{"compound": "double perovskite Ca3O6W", "method": "DFT-r2SCAN", "net spin moment [μ_B/atom]": 0.00}
{"compound": "AsClK2Mn", "space_group": "P4/nmm", "method": "r²SCAN+rVV10, averaged at 300 K", "average effective mass of holes [m_e]": 0.79}
{"compound": "CsO4STl", "space_group": "P-3m1", "method": "r²SCAN+rVV10", "heat of formation [eV/atom]": -1.72}
{"compound": "CsLi3S2", "space_group": "C2/m", "method": "DFT-HSE06", "calculated minimum direct band gap [eV]": 4.30}
{"compound": "LaTaF8", "space_group": "P-42m", "method": "DFT-r2SCAN", "calculated density [g/cm³]": 6.28, "E_coh [eV/atom]": 5.76}
{"compound": "BeSe2Ta2", "space_group": "P-3m1", "method": "DFT-r2SCAN", "root-mean-square Fermi speed ⟨v_F²⟩^(1/2) [10⁵ m/s]": 4.57, "in-plane ⟨ω_p⟩ (r2SCAN) [eV]": 3.25}
{"compound": "La4O12Ti3", "space_group": "R-3", "method": "DD-RSH-CAM with spin-orbit coupling", "offset of the lowest direct gap above the band gap calculated with DD-RSH-CAM [eV]": 0.00}
{"compound": "SrBi7Te2", "space_group": "R-3m", "method": "DFT-r2SCAN", "calculated density [g/cm³]": 8.50, "formation energy with respect to competing phases [meV per atom]": 144, "E_coh [eV/atom]": 2.54, "density of states at the Fermi level [per eV per atom]": 0.60}
{"compound": "Ge2Cl", "space_group": "P-3m1", "method": "r²SCAN+D4", "calculated monolayer E_g,dir − E_g [eV]": 0.00, "isolated-layer ionization energy IE (work function if metallic) [eV]": 6.15, "ΔE_vac across an isolated layer [eV]": 0.00, "calculated band gap increase from bulk to freestanding monolayer [eV]": 0.02, "isolated-layer net areal moment density m/A [μB per nm²]": 0}
{"compound": "FH5O2", "space_group": "P21212", "method": "DFT-r2SCAN", "calculated density [g/cm³]": 1.55, "formation energy with respect to competing phases [meV per atom]": 49, "E_coh [eV/atom]": 3.46}
{"compound": "AuBr", "space_group": "Cmme", "measured": "AuBr (phase not stated): formation enthalpy -14 kJ/mol, or -0.0726 eV/atom (298 K)", "method": "vdW-DF-cx", "heat of formation [eV/atom]": -0.02}
{"compound": "Au3Bi2CsNa2", "space_group": "P-3m1", "method": "DFT-HSE06", "calculated VBM–CBM gap [eV]": 0.36}
{"compound": "MgTaOs2", "space_group": "Fm-3m", "method": "DFT-r2SCAN", "heat of formation [eV/atom]": -0.23}
{"compound": "Lu2IrH2", "space_group": "I4/mmm", "method": "r²SCAN+rVV10", "charge-current spin polarization P_j (majority spin positive) [%]": 0.0, "root-mean-square Fermi speed ⟨v_F²⟩^(1/2) [10⁵ m/s]": 6.51, "minimum plasma frequency over all directions [eV]": 3.69, "resistivity–MFP product [10⁻¹⁶ Ω m²]": 20.7, "ρ_0λ along the optimal transport axis [10⁻¹⁶ Ω m²]": 17.3, "product of bulk resistivity and mean free path along the least favourable axis [10⁻¹⁶ Ω m²]": 23.0}
{"compound": "AlF6Lu", "space_group": "I4/m", "method": "DFT-r2SCAN", "calculated VBM–CBM gap [eV]": 7.55}
{"compound": "LiMg2TcN4", "space_group": "Pmn21", "method": "an independent-particle absorption spectrum (r²SCAN, shifted to HSE06's gap)", "birefringence at a wavelength of 589 nm": 0.005, "refractive index n (λ = 589 nm)": 2.58, "calculated absorption onset relative to the band gap [eV]": 0.09}